Calculated properties

Compound, Symmetry, Method, Result
monoclinic BaGeP2, C2/c, r2SCAN+rVV10 shifted to the HSE06 gap, refractive index at long wavelengths 2.97; electronic permittivity 8.83; refractive index at 589 nm 3.45; birefringence at long wavelengths 0.004; birefringence at 589 nm 0.056; onset of direct absorption at 1 per μm 2.01 eV
triclinic Sc(OH)I2·5H2O, P-1, r2SCAN+rVV10, mean electron mass 12.00 electron masses
triclinic CoF2·2H2O, P-1, r2SCAN+U+rVV10, quadrupole coupling size (O) 9.32 MHz; highest NQR line (O) 2.64 MHz; field gradient Vzz (F) -3.88 ×10²¹ V/m²; field gradient's asymmetry (F) 0.48
orthorhombic Ti6NbIn5, Cmmm, DFT (r2SCAN), resistivity times mean free path along worst axis 30.2 ×10⁻¹⁶ Ω m²